Calculations on tetrakis(dimethylamido)hafnium adsorbed on a full inhibitor layer of butanethiol (bound by BuSH + OH* → C4H9S* + H2O; 3.3 per nm²), less one molecule per cell, on non-crystalline HfO2 with 6.7 surface OH groups per square nanometer (1.19 nm² surface unit cell, gas-phase pressure of 10 Pa) with transition-state theory on optB88-vdW//r2SCAN+rVV10 (remark: not checked against measurements; one patch of a glass that a learned potential made; with estimated vibrations) yield a log10 θ_eq of the intact molecule at 250 °C, neglecting reactions of -9.0.

With DFT (r2SCAN), we obtain for P on Ge's site next to a vacancy of Si in zinc-blende SiGe (space group F-43m) (an ordered alloy, charge +1, atom: Si with 1 P at 2.29 Å and 3 Ge at 2.39 to 2.42 Å, 2.3 Å from the defect) a QTAIM atomic charge of Si in the ground state of 0.71 e and a Bader charge difference Δq of Si (defective minus pristine crystal) of 0.36 e.